Simulation summary

Within a mean-field microkinetic model on RPBE//rev-vdW-DF2 (worse than guessing on published processes), thermal ALD of CoSi2 on Co/Si-terminated CoSi2(110) from Co(iPr-amd)2, then SiH4, then H2 (doses: 10 Pa for 2 s then 100 Pa for 10 s then 100 Pa for 10 s, with 5 s purges, iPr-amd: N,N'-diisopropylacetamidinate) (remark: this model missed its lab check; the precursor already loosens a ligand as it lands; the model has no sink for the precursor's carbon, so any that stays limits growth; the precursor may be bound too weakly, as this method favours another spin; no growth of CoSi2; that may be false, as this functional puts deposition too far uphill; not yet steady) is found to have a net Co GPC at 100 °C of 0.00 atoms/nm² and a net Si GPC at 100 °C of 0.0060 atoms/nm².